crystal & space group & case & method & remark & result \\
\hline
the gas-phase ligand exchange NiCl2 + AlI3 → NiClI + AlClI2 & - & - & ωB97M-V//ωB97X-D3(BJ) & not checked against measurements & enthalpy change of the reaction at 298 K -27.5 kJ/mol; ΔG_r at 1 bar and 100 °C -33.7 kJ/mol; ΔG_r at 1 bar and 200 °C -35.5 kJ/mol; ΔG_r at 1 bar and 300 °C -37.3 kJ/mol; ΔG_r at 1 bar and 400 °C -39.2 kJ/mol \\
amorphous indium-zinc oxide (1:2 In:Zn) & - & O atom (bonded to 2 In and 2 Zn; 3.24 Å from the defect) at an O vacancy holding two H (charge 0; as two H on metals; the missing O was bonded to 2 In and 2 Zn; nearest metals Zn at 1.9 Å, In at 2.4 Å, Zn at 2.6 Å, In at 2.8 Å and Zn at 3.0 Å) & LAK on r2SCAN geometries & such values missed their lab check; a learned potential made the glass & ¹⁷O NMR quadrupolar coupling parameter C_Q 1.86 MHz \\
amorphous In-Ga-Zn oxide (In:Ga:Zn = 5:1:3) & - & Zn atom (bonded to 4 O; 3.15 Å from the defect) at an O vacancy holding one H (charge -1; as H on metal; the missing O was bonded to 1 In, 1 Ga and 1 Zn; nearest metals Zn at 1.5 Å, In at 2.1 Å, Ga at 2.5 Å, Zn at 3.3 Å and Zn at 3.4 Å) & HSE06 on r2SCAN geometries & such values missed their lab check; a learned potential made the glass; it may ionize in a larger cell; metals trap two of the electrons, and in HSE06 such forms are almost never as stable as charge +1 & ⁶⁷Zn NQCC (C_Q) 21.1 MHz \\
Mo3Si & Pm-3n & Pd migration by the vacancy mechanism, on Mo's site, paired with a vacancy of Mo & RPBE on r2SCAN geometries & not checked against measurements; an upper bound; activation energies built on it missed their lab check & migration energy along [010] 2.87 eV; upper-bound activation energy for migration in three dimensions 3.09 eV; energy of the highest solute–vacancy exchange transition state above the lowest-energy solute–vacancy pair 1.66 eV \\
Cl at the Σ9 symmetric tilt boundary with GB plane (221) and tilt axis [1-10] in bcc W & - & one impurity atom per 0.90 nm² & RPBE & only its sign in r2SCAN was checked against measurements & Rice-Wang change in work of separation per solute atom, solute left in its as-cleaved position (negative if embrittling) -3.75 eV \\
cubic magnesium oxide & Fm-3m & Ga_Mg–v_O, ground-state configuration in each charge state & DD-r2SCAN & not checked against measurements & lowest principal value of the defect elastic dipole, q = -1, Fermi energy at the valence-band maximum (expansion positive) 14.2 eV; elastic dipole P_mid (intermediate eigenvalue, positive for outward expansion of the crystal), charge -1, E_F = VBM 17.3 eV; P_1 in the -1 charge state for E_F = E_v (elastic dipole principal values ordered P_1 ≥ P_2 ≥ P_3, positive for dilatation of the crystal) 17.3 eV \\
amorphous gallium-zinc oxide (1:5 Ga:Zn) & - & O atom (bonded to 4 Zn; to 5 Zn without the defect; 2.99 Å from the defect) at interstitial H (charge +1; as a hydroxyl; nearest metals Zn at 2.4 Å, Zn at 2.5 Å, Zn at 2.6 Å, Zn at 2.8 Å and Zn at 2.8 Å) & LAK on r2SCAN geometries & such values missed their lab check; a learned potential made the glass & ¹⁷O NMR quadrupolar coupling parameter C_Q 2.57 MHz \\
In2O3 with an amorphous structure & - & O atom (bonded to 4 In; 2.43 Å from the defect) at an O vacancy holding two H (charge 0; as two H on metals; the missing O was bonded to 4 In; nearest metals In at 2.0 Å, In at 2.2 Å, In at 2.3 Å, In at 2.4 Å and In at 3.3 Å) & DFT-r2SCAN & such values missed their lab check; a learned potential made the glass; the sign means little, as η is near 1 & ¹⁷O NMR quadrupolar coupling parameter C_Q -1.12 MHz; asymmetry parameter η of the electric field gradient tensor 0.92 \\